Computed values

r2SCAN+rVV10 gives ZrO2:Mn (3.12 cat%) in the monoclinic P21/c phase with compensating V_O on 1.56% of sites (σ = 0, single SQS configuration, Zr31MnO63) an ECN(Mn) of 5.7, an average bond length of Mn of 2.164 angstrom, an ECN(Zr) of 6.6, an average bond length of Zr of 2.139 angstrom, an ECN(O) of 3.4 and an average bond length of O of 2.140 angstrom.
B2GP-PLYP-D3(BJ)//ωB97X-D3(BJ) predicts that the gas-phase dissociative ionization e⁻ + BH(NH3) → BH + NH3⁺ + 2 e⁻ (remark: not checked against measurements; a ground state's spin is unsure) has a 0 K thermochemical threshold energy of 10.71 eV.
r2SCAN+rVV10 predicts that atomic N adsorbed on bare CoSi2(111), ending in a Si-Co-Si trilayer (coverage 0.91 per nm²) (remark: a bond of the surface opens) has an adsorption-induced deformation energy of the surface of 0.64 eV, a ΔE_int of the deformed adsorbate and slab of -6.05 eV, a nonlocal vdW term of the adsorption energy of -0.16 eV, a ΔE_ZPE on adsorption of 0.09 eV and a largest harmonic wavenumber of the adsorbed species of 747 cm⁻¹.
harmonic transition-state theory on rev-vdW-DF2 gives Al(N(CH3)2)2* + RhF6* → Al(N(CH3)2)2F* + RhF5* on the Al/Rh-terminated RhAl(110) surface (remark: this method missed its lab check on barriers; the path may rise further; only an estimate, as no saddle converged; further bonds break past the saddle) a lg(k_rev/s⁻¹) at 300 °C, site-normalised, unit coverages of -23.6.
PBEsol on r2SCAN+rVV10 geometries predicts that RP Ba2HfO4 (0% biaxially strained (001) film, I4/mmm structure, axes as in the high-symmetry RP parent cell, a ≤ b) (remark: not checked against measurements) has an a-axis Born effective charge averaged over the Ba atoms of 2.57 e, a mean Ba BEC along b of 2.57 e, an average Born effective charge of Ba along the c axis of 2.98 e, an a-axis Born effective charge averaged over the Hf atoms of 5.71 e, a mean Hf BEC along b of 5.71 e and an average Born effective charge of Hf along the c axis of 5.05 e.
harmonic transition-state theory on optB88-vdW//rev-vdW-DF2 gives the reaction SiHF3* → SiF3* + H* on Si-terminated NiSi2(111) (remark: the same calculation in rev-vdW-DF2 missed its lab check on barriers) a log10 kf(200 °C) in s⁻¹ of 5.5, a log10 kf(300 °C) in s⁻¹ of 6.5, a log10 kf(400 °C) in s⁻¹ of 7.3, a lg(k_rev/s⁻¹) at 300 °C, site-normalised, unit coverages of 2.2 and a log10 of the fraction of gas-phase collisions with the surface that lead to reaction at 300 °C of -6.5.
LAK on r2SCAN geometries predicts that an O atom (bonded to 3 In and 1 Zn; 2.97 Å from the defect) at an O vacancy (charge +2; the missing O was bonded to 3 In and 2 Zn; nearest metals Zn at 2.2 Å, In at 2.4 Å, In at 2.4 Å, Zn at 2.4 Å and In at 2.6 Å) in amorphous In-Zn oxide (In:Zn = 1:2) (remark: such values missed their lab check; a learned potential made the glass) has a C_Q (e²qQ/h) of ¹⁷O of 1.49 MHz.
ωB97X-D3(BJ) gives gaseous PtF5⁻ (singlet, anion of: platinum pentafluoride) a Hirshfeld charge on Pt of 0.73 e, a least positive Hirshfeld partial charge among the fluorine atoms of -0.38 e and a highest Hirshfeld charge on any F atom of -0.23 e.
transition-state theory on optB88-vdW//r2SCAN+rVV10 predicts that the reaction Mo(NtBu)2(NMe2)2 → Mo(NtBu)(NMe2)2* + NtBu* (Mo(NtBu)2(NMe2)2 = bis(tert-butylimido)bis(dimethylamido)molybdenum) at a full inhibitor layer of (dimethylamino)trimethylsilane (bound by SiMe3(NMe2) → SiC5H14N* + ½ H2; 2.0 per nm²) on clean Mo(110) surface (in-plane cell area 1.54 nm², pressure of the gas 10 Pa) (remark: not checked against measurements; from a constrained structure, not a true saddle; its electronic state is in doubt; the inhibitors move aside, over an unknown barrier; with estimated vibrations) has a log10[k(250 °C)/s⁻¹] for the adsorbed precursor state reacting of -31.4.
PBEsol predicts that RP Sr2TiO4 ((001) film at +3% biaxial strain, space group Aea2, the ideal Ruddlesden-Popper cell's axes a ≤ b, single domain at 0 K and fixed strain) (remark: the same calculation in r2SCAN+rVV10 missed its lab check; functionals give different space groups; the cell is polar, so this may be a frozen ferroelectric's response) has an out-of-plane dielectric constant between fields of ±1 MV/cm of 16.8, a field-induced polarization perpendicular to the film at 1 MV/cm of 1.40 μC cm⁻² and an out-of-plane Wst at 1 MV/cm of 0.70 J/cm³.
transition-state theory on r2SCAN-D4//PBE0-D3(BJ) predicts that the gas-phase reaction Ni(MeCp)2 + HF → Ni(MeCp)F + MeCpH (remark: not checked against measurements; the saddle lies below the separated products; the barrier from the reactants' complex may be much higher) has a base-10 logarithm of the per-molecule reaction rate in s⁻¹ at 200 °C and p(co-reactant) = 100 Pa of -1.4, a base-10 logarithm of the per-molecule reaction rate in s⁻¹ at 300 °C and p(co-reactant) = 100 Pa of -0.7 and a base-10 logarithm of the per-molecule reaction rate in s⁻¹ at 400 °C and p(co-reactant) = 100 Pa of -0.1.
r2SCAN+rVV10 gives a Cl atom (in ClMoO2; bonded to Mo; accepting an H bond from O) of the adsorbed product of the step O-H* + MoO2Cl2 → O-MoO2Cl* + HCl on amorphous HfO2 with 6.7 OH per nm² (coverage 0.84 per nm²) (remark: one small patch, and a learned potential made the glass; the product may have lower forms) a length of the Cl–Mo bond of 2.45 angstrom, a d(H···A) of the H-bond accepted from O of 2.28 angstrom and a height relative to the topmost heavy atom of the surface before adsorption of 0.5 angstrom.
r2SCAN+rVV10 predicts that NH2 on dehydrated amorphous SiO2 with strained, exposed Si and 1.4 free OH/nm² (molecular adsorption, coverage 0.69 nm⁻²) (remark: one small patch, and a learned potential made the glass; the surface is metastable, as it has a lower form) has an adsorption-induced deformation energy of the surface of 1.00 eV, an adsorbate strain energy (distortion/interaction analysis) of 0.06 eV, a ΔE_int of the deformed adsorbate and slab of -2.56 eV, a nonlocal vdW term of the adsorption energy of -0.11 eV, a ΔE_ZPE on adsorption of 0.18 eV and a largest harmonic wavenumber of the adsorbed species of 3618 cm⁻¹.
r2SCAN+rVV10 gives atomic H adsorbed on AlN(10-10), with one OH on each top Al and one H on each top N (surface coverage 1.08 /nm²) (remark: the surface is metastable, as it has a lower form) a net QTAIM charge of the adsorbate of 0.00 e, an adsorption-induced vacuum level shift of 0.01 eV and a size of the Hirshfeld-partitioned spin moment on the adsorbed species of 0.83 μB.
r2SCAN predicts that Mn on Al's site in α-Al2O3 in R-3c (in its lowest form at each charge) (remark: not checked against measurements) has a relaxation volume for q = -1, EF at the VBM of 8.0 Å³ and a relaxation volume ΔV_rel of the -1 charge state, Fermi energy at the conduction band edge of 0.0 Å³.
RPBE ΔSCF on r2SCAN+rVV10 geometries predicts that an Al atom (bonded to 2 C, and to 3 Ru of the surface) of intact adsorbed AlHMe2 on bare Ru(0001) (coverage 0.99 per nm²) (remark: not checked against measurements; at best metastable, as a reacted form is lower) has a core-level Al 2p3/2 binding-energy shift (relative to Al bonded to H and 2 C in gaseous AlHMe2, after adding the adsorbate-free surface's work function) of -2.47 eV.